Computed values

r²SCAN run on Sn6Si3C (R3m, rhombohedral) finished: ΔHf = 0.4 eV per atom
AM05 run on Nb3Cr5 (Im-3m, cubic) (remark: doubtful: it includes the strain energy of another functional's geometry) finished: ΔHf = 0.1 eV per atom
r2SCAN+SOC run on Cd3S2Se (R3m, rhombohedral) finished: ΔHf = -0.8 eV per atom
HSE run on Sr2HfPtO6 (C2/m, monoclinic) finished: ΔHf = -2.6 eV per atom
MACE-MPA-0 (machine-learned potential) run on NbRu2Al6 (Fmmm, orthorhombic) finished: ΔHf = -0.5 eV per atom
r²SCAN run on Pb2Sn2STe3 (P4mm, tetragonal) finished: ΔHf = -0.4 eV per atom
WC run on Mn2Co5Pt (P4mm) (remark: doubtful: it includes the strain energy of another functional's geometry) finished: ΔHf = 0.0 eV per atom
PET-OMat-S (machine-learned potential) run on V2MoSeTe5 (Cm, monoclinic) (remark: doubtful: it includes the strain energy of another functional's geometry) finished: ΔHf = -0.4 eV per atom
MS1 run on MnTaNb (P3m1) finished: ΔHf = 0.1 eV per atom
r²SCAN run on Ni7Ge (Fm-3m, cubic) finished: ΔHf = -0.1 eV per atom
HSE run on V7Ga2O6 (C2/m) (remark: doubtful: it includes the strain energy of another functional's geometry) finished: ΔHf = -1.6 eV per atom
SevenNet-l3i5 (machine-learned potential) run on CsAcTe2 (P63/mmc) finished: ΔHf = -1.5 eV per atom
LDA run on Pb2CdS3 (I4/mmm) finished: ΔHf = -0.6 eV per atom
TM run on MnNi5Al (P4/mmm, tetragonal) (remark: not the ground state; doubtful: it includes the strain energy of another functional's geometry) finished: ΔHf = 0.0 eV per atom
r²SCAN run on magnesium metatitanate (R-3, rhombohedral), R-3 site ordering, fraction of unlike pairs = 62% finished: ΔHf = -3.2 eV per atom; vs expt.: MgTiO3 (geikielite, R-3): formation enthalpy -1572.6 kJ/mol, or -3.2598 eV/atom (298.15 K)
optPBE-vdW run on Mg2Ti3GaO8 (R-3m) (remark: doubtful: it includes the strain energy of another functional's geometry) finished: ΔHf = -2.9 eV per atom